HSE12s run on Ni8In2P in P4/mmm, No. 123, point defect Te_P, 1/4 substitution finished: electronic density of states near the Fermi level (within about 0.4 eV) = 0.401 states/eV per atom
DFT (PBEsol) run on MgLa2MoO6 in R-3, neutral Mg-on-La antisite, 30-atom cell finished: electronic density of states near the Fermi level (within about 0.4 eV) = 0.354 states/eV per atom, electron spin polarization in an energy window around E_F = 89.32 %, total spin moment per cell = 5 μB, largest local magnetic moment (spin contribution) = 0.950 μB